First-principles data

Task: estimate the r2SCAN meta-GGA result for LiCl (lithium chloride) (space group P6₃/mmc).
Answer: lowest optical-branch frequency at the BZ center (negative for an imaginary mode) 77.17 1/cm, mean clamped-ion dielectric constant 2.483, orientationally averaged refractive index in the long-wavelength limit 1.576 and Δn (ne − no) 0.049
In experiments on LiCl (Fm-3m), the electronic permittivity is 2.7 (table mostly at 300 K). In experiments on LiCl (NaCl type, Fm-3m), the refractive index is 1.662 (at 589 nm, 291 K).

Task: estimate the HSE06 hybrid DFT result for RbLi₂YCl₆ (space group R3̄) (at 2 GPa).
Answer: calculated band gap 6.66 eV

Task: estimate the r2SCAN meta-GGA result for BaCuSn (space group P-6m2) (on the lattice of BaAuSn).
Answer: N(E) within ~0.2 eV of EF 0.697 states/eV per atom, mean magnitude of the group velocity on the Fermi surface 4.123 10⁵ m/s, polarization-averaged intraband plasma energy 3.548 eV, Drude plasma frequency for light polarized in the basal plane 3.331 eV, bare c-axis plasma frequency ωp,c 3.947 eV and ρ0λ averaged over transport directions 20.38 10⁻¹⁶ Ω m²

Q: What does rVV10 give for ordered YInSe₂.₅S₀.₅ (space group Cm) (-3% uniaxial strain along [001])?
A: The lowest optical-branch frequency at the BZ center (negative for an imaginary mode) is 26.23 1/cm.